First-principles data

Compound; Symmetry; System; Functional; Height relative to the unrelaxed step edge [Å]; Lateral offset from the unrelaxed step edge toward the lower terrace [Å]; Shortest fluorine-copper distance [Å]
copper; Fm3̄m; adsorbed atomic F on the (100) surface, step-site F bonded to 1 edge Cu, non-reconstructed (9 1̄ 1) slab, steps ∥ [011], 11.4 Å terraces, 7.6 Å of step per adsorbate; GGA-PBEsol; 1.53; 0.89; 1.80